DFT results

When SnPb$_4$Se$_5$ (C2/m, no. 12) is calculated with N12 (remark: doubtful: the gap is so narrow that the bands may be inverted), the hole mass (harmonic mean over directions) is 0.103 m_e. When Na$_{\mathrm{Ca}}$ in antiperovskite SnCa$_3$O (Pm$\bar{3}$m, no. 221) (4.76% Na doping) is calculated with DFT-HSE06, the calculated widest gap near the Fermi level is 0.354 eV and the calculated gap between filled and empty levels is 0.000 eV. When neutral V$_{\mathrm{Sn}}$ (next to 3 Si and 1 Sn) in Sn$_2$Ge$_2$Si$_3$ (Cm, no. 8) (42 atoms per supercell, pure elements as reference) is calculated with OFR2 (remark: doubtful: it includes the strain energy of another functional's geometry), the defect formation energy is 1.20 eV. When NdSBr(010) (P2$_1$/c, no. 14) (10.5 Å thick film) is calculated with MACE-MPA-0 (machine-learned potential), the surface energy is 0.71 J/m². When Al$_{\mathrm{Ge}}$ (next to 1 Ga and 2 Ge) in Ga$_2$Ca$_3$Ge$_4$ (C2/m, no. 12) (1 in every 12 substituted) is calculated with DFT-HSE06, the substitution energy is 0.37 eV. When Zn$_4$Pd$_2$Pt$_3$(10$\bar{1}$1) (P$\bar{3}$m1, no. 164) (10.1 Å thick film) is calculated with r²SCAN+rVV10+SOC, the density of states within about 0.2 eV of the Fermi level is 0.348 states/eV per atom. When Bi$_{\mathrm{Ge}}$ in La$_2$MgGeO$_6$ (R$\bar{3}$, no. 148) (1 in every 7 substituted) is calculated with HISS, the calculated widest gap near the Fermi level is 3.164 eV, the calculated gap between filled and empty levels is 1.782 eV, the net spin moment of the cell is 1 μB and the largest spin moment on one atom is 0.216 μB. When the (10-10) surface of PdAuIn2 (P-3m1) (7.3 Å film) is calculated with DFT-PBEsol, the density of states within about 0.2 eV of the Fermi level is 0.450 states/eV per atom. We ran DFT-HSE06 on RhIrP$_4$ (Pc, no. 7) and found that its energy of formation is -0.89 eV per atom. We ran HISS on CaNa$_2$P$_2$O$_7$ (P$\bar{1}$, no. 2) and found that its calculated widest gap near the Fermi level is 7.893 eV and its calculated gap between filled and empty levels is 7.893 eV. We ran DFT-HSE06 on Ni$_{\mathrm{Pd}}$ in SnAgPd$_2$ (Fm$\bar{3}$m, no. 225) (12.5% Ni doping) and found that its density of states within about 0.4 eV of the Fermi level is 0.324 states/eV per atom. We ran HSE12s on a slab model of the (001) surface of Y$_2$Sb (ca. 8 Å thick, outermost yttrium exchanged for lutetium) and found that its density of states within about 0.2 eV of the Fermi level is 0.701 states/eV per atom. We ran DFT-r2SCAN on YNaP₂O₇ (P2₁) and found that its calculated widest gap near the Fermi level is 6.151 eV and its calculated gap between filled and empty levels is 6.151 eV. When Se$_{\mathrm{O}}$ (4-fold site) in post-perovskite IrCaO$_3$ (1 in every 18 substituted) is calculated with DFT (LDA) (remark: doubtful: it includes the strain energy of another functional's geometry), the substitution energy is 5.95 eV. When a nanosheet of Tl$_2$O (R$\bar{3}$m, no. 166) (1-layer slab) is calculated with rev-vdW-DF2, the ionization potential is 4.99 eV. We ran HSEsol on Br$_{\mathrm{I}}$ (site 2 of 2) in a sheet of Bi$_2$STeI$_2$ (1 in every 12 substituted) (remark: doubtful) and found that its ionization potential is 6.69 eV.